DFT results

formula; space group; system; method; remark; result; observed
tetragonal SrCaMn2Bi4; P4mm; -1.2% [100] uniaxial strain; PBE; "not the ground state; doubtful"; electronic DOS in a window of about ±0.2 eV centered on the Fermi energy 0.692 states/eV per atom; -
hexagonal MoSeTe; P6_3mc; +1.6% equibiaxial strain in (0001); LDA; -; "strain energy Es 6.401 meV atom⁻¹; ⟨σ∥⟩ (tension positive) 2.984 GPa"; -
rhombohedral InSbSe2Te; R3m; keeping the BiSbSe2Te lattice; HSEsol; -; calculated min. direct gap 1.274 eV; -
trigonal ordered WSe0.5Te1.5; P-3m1; P-3m1 ordering, 20% unlike pairs; optB88-vdW; doubtful: it includes the strain energy of another functional's geometry; energy relative to the P3m1 ordering with 20% unlike pairs 1.058 meV atom⁻¹; -
MoMnB8; P2/m; -; PBE; -; "theoretical density 4.968 g/cm3; average nearest-neighbour interatomic distance 1.826 Å; unit-cell parameter a 4.816 Å; cell parameter along the b axis 2.958 Å; cell length c 5.569 Å; β (conventional cell) 90.08 °"; -
CsCrBr3; C2/m; -; PBEsol; -; "theoretical density 4.614 g/cm3; average nearest-neighbour interatomic distance 2.800 Å; unit-cell parameter a 12.96 Å; cell parameter along the b axis 7.456 Å; cell length c 6.324 Å; β (conventional cell) 90.80 °"; -
trigonal HfMoN2; P-3m1; -; PET-MAD-S 1.6 (machine-learned potential); without LO-TO splitting; highest Γ-point phonon frequency 492 cm-1; -
TiSiO4; F-43m; -; r2SCAN; -; calculated bandgap 4.45 eV; -
cubic MgEu4Pt; F-43m; -; PBE+U; -; formation energy -0.41 eV atom⁻¹; -
cubic ordered Zn0.25Cd0.75O; P-43m; +1% equibiaxial strain in (001); r2SCAN+rVV10; -; volume 14.9 A^3/atom; -
trigonal GeSSe; P-3m1; -; LDA; -; B0 43 GPa; -
hexagonal ordered Ta0.5Nb0.5P; P-6m2; -; PET-MAD-S 1.6 (machine-learned potential); -; C44 167.2 GPa; -
Ga3BP4; R3m; -; MACE-MPA-0+D3(BJ) (machine-learned potential); -; B0 95 GPa; -
rock-salt cadmium selenide; -; +3.6% [111] uniaxial strain; SCAN; -; "strain energy Es 7.653 meV atom⁻¹; tension-positive uniaxial stress 3.107 GPa"; -
trigonal Ti2CrN3; P-3m1; -; LDA; -; magnetic moment per atom 0.33 μB/atom; -
rhombohedral BaAl2ZrO6; R32; -; PW91; -; harmonic average of the effective mass of holes over crystal directions 1.099 m₀; -
AuIn4; I4/mmm; -; SevenNet-l3i5 (machine-learned potential); -; volume 25.4 A^3/atom; -
hexagonal LiIr; P-6m2; sheared by +4.5% between the [0001] and [11-20] axes; revTPSS; doubtful; average band velocity magnitude at EF 4.842 10⁵ m/s; -
tetragonal ordered Ge0.2Si0.8C; I-4; -; PBE+D3(BJ); doubtful; CBM effective mass 0.30 m₀; -
trigonal Nb2W2SSe7; P3m1; under 2 GPa; PBE+D3(BJ); -; electronic DOS in a window of about ±0.4 eV centered on the Fermi energy 0.388 states/eV per atom; -
TiNbCo4Al2; P-4m2; +0.5% biaxial strain in the (001) plane; PET-OMat-S (machine-learned potential); -; volume 13.0 A^3/atom; -
tetragonal Pb2AlNbO6; P4/mmm; -1% equibiaxial strain in (100); PBE; -; "strain energy Es 2.775 meV atom⁻¹; ⟨σ∥⟩ (tension positive) -3.342 GPa"; -
cubic barium zirconate; -; keeping the SrZrO3 lattice; PBE; -; B0 179 GPa; -
monoclinic Pb3Si4Ge7; Cm; -; PET-OMat-S (machine-learned potential); -; volume 26.2 A^3/atom; -
rhombohedral ordered RuGe0.75Sn0.25; R3; +2.4% equibiaxial strain in (0001); MACE-MPA-0 (machine-learned potential); -; "strain energy Es 16.34 meV atom⁻¹; ⟨σ∥⟩ (tension positive) 6.715 GPa"; -
tetragonal perovskite BTO; -; -3% equibiaxial strain in (100); LDA; doubtful; lowest zone-center optical phonon frequency (negative if imaginary) -227.3 cm-1; -
tetragonal Li2MnCoP2; P-4m2; -0.5% equibiaxial strain in (001); PBE; -; "unit-cell parameter a 3.686 Å; cell length c 5.907 Å; theoretical density 3.924 g/cm3; average nearest-neighbour interatomic distance 2.353 Å; shortest Li–neighbor distance in the first coordination shell 2.614 Å; distance from Li to its farthest first-shell neighbor 2.758 Å"; -
tetragonal RbN2; I4/mmm; -; PBEsol; -; "unit-cell parameter a 4.283 Å; cell length c 6.836 Å; theoretical density 3.006 g/cm3; average nearest-neighbour interatomic distance 1.726 Å; shortest N–neighbor distance in the first coordination shell 1.174 Å; distance from N to its farthest first-shell neighbor 1.174 Å"; -
TiO2; Fd-3m; +1.2% biaxial strain in the (001) plane; PBEsol; -; CBM effective mass 0.93 m₀; unstrained TiO2 (anatase, I41/amd): electron mass = 1 m_e (smallest effective mass, slightly oxygen-deficient)
IrSe2; P42/mnm; -; LAK; -; electronic DOS in a window of about ±0.2 eV centered on the Fermi energy 1.161 states/eV per atom; -
orthorhombic nickel monosilicide; Pmmn; +3.6% [010] uniaxial strain; LDA; -; "electronic DOS in a window of about ±0.2 eV centered on the Fermi energy 0.260 states/eV per atom; average band velocity magnitude at EF 5.785 10⁵ m/s; strain energy Es 3.357 meV atom⁻¹; tension-positive uniaxial stress 3.326 GPa"; -
cubic NaLiSe; F-43m; -0.75% equibiaxial strain in (001); LDA; -; "harmonic average of the effective mass of holes over crystal directions 0.653 m₀; strain energy Es 0.499 meV atom⁻¹; ⟨σ∥⟩ (tension positive) -0.480 GPa"; -